{"formula": "gaseous SbH2(OMe)", "case": "name: dihydrido(methoxo)antimony", "xc": "r2SCAN-D4//ωB97X-D3(BJ)", "remark": "not checked against measurements", "VIE [eV]": 9.62, "AIE [eV]": 8.85, "AEA [eV]": 0.18, "VDE (anion) [eV]": 0.58}
{"formula": "gaseous V(O)H3", "case": "name: trihydridooxovanadium", "xc": "r2SCAN-D4//ωB97X-D3(BJ)", "remark": "not checked against measurements", "VIE [eV]": 11.71, "vertical EA [eV]": 1.57, "AEA [eV]": 2.14, "VDE (anion) [eV]": 2.42}
{"formula": "gaseous SiH3(NMe2)", "case": "name: (dimethylamino)silane", "xc": "CCSD(T)//ωB97X-D3(BJ)", "remark": "not checked against measurements", "VIE [eV]": 8.63, "AIE [eV]": 8.15}
{"formula": "gaseous RhHF2", "case": "name: difluorohydridorhodium", "xc": "r2SCAN-D4//ωB97X-D3(BJ)", "remark": "not checked against measurements", "VIE [eV]": 10.44, "AIE [eV]": 10.33, "vertical EA [eV]": 2.44, "AEA [eV]": 2.69, "VDE (anion) [eV]": 2.97}
{"formula": "gaseous Sc(SH)3", "case": "name: tris(sulfanyl)scandium", "xc": "CCSD(T)//ωB97X-D3(BJ)", "remark": "not checked against measurements", "VIE [eV]": 10.10, "AIE [eV]": 9.16, "vertical EA [eV]": 1.18, "AEA [eV]": 1.47, "VDE (anion) [eV]": 1.71}
{"formula": "gaseous AlH2(SiMe3)", "case": "name: dihydrido(trimethylsilyl)aluminium", "xc": "B2GP-PLYP-D3(BJ)//ωB97X-D3(BJ)", "remark": "not checked against measurements", "VIE [eV]": 8.73, "AIE [eV]": 7.89, "vertical EA [eV]": 0.32, "AEA [eV]": 0.57, "VDE (anion) [eV]": 1.13}
{"formula": "gaseous SiCl2(OMe)", "case": "name: dichloro(methoxo)silicon", "xc": "CCSD(T)//ωB97X-D3(BJ)", "remark": "not checked against measurements", "VIE [eV]": 8.60, "AIE [eV]": 7.21, "vertical EA [eV]": 1.43, "AEA [eV]": 2.57, "VDE (anion) [eV]": 3.53}
{"formula": "gaseous GeH3(CF3)", "case": "name: (trifluoromethyl)germane", "xc": "CCSD(T)//ωB97X-D3(BJ)", "remark": "not checked against measurements", "VIE [eV]": 12.04, "AIE [eV]": 10.63}
{"formula": "gaseous ZnCl2(AsH3)", "case": "name: (arsine)dichlorozinc", "xc": "r2SCAN-D4//ωB97X-D3(BJ)", "remark": "not checked against measurements", "VIE [eV]": 9.77, "vertical EA [eV]": 0.27, "AEA [eV]": 0.99, "VDE (anion) [eV]": 2.39}
{"formula": "gaseous Si(nPr)(OMe)", "case": "name: methoxo(propyl)silicon", "xc": "ωB97M-V//ωB97X-D3(BJ)", "remark": "not checked against measurements", "VIE [eV]": 8.11, "AIE [eV]": 7.65, "AEA [eV]": 0.06, "VDE (anion) [eV]": 0.25}
{"formula": "gaseous Ge(SH)4", "case": "name: tetrakis(sulfanyl)germane", "xc": "r2SCAN-D4//ωB97X-D3(BJ)", "remark": "not checked against measurements", "VIE [eV]": 8.83, "AIE [eV]": 8.76, "AEA [eV]": 1.23, "VDE (anion) [eV]": 2.50}
{"formula": "gaseous RhCp(PF3)", "case": "name: (cyclopentadienyl)(trifluorophosphine)rhodium", "xc": "ωB97M-V//ωB97X-D3(BJ)", "remark": "not checked against measurements; a ground state's spin is unsure", "VIE [eV]": 7.13, "AIE [eV]": 6.79, "vertical EA [eV]": 1.21, "AEA [eV]": 1.76}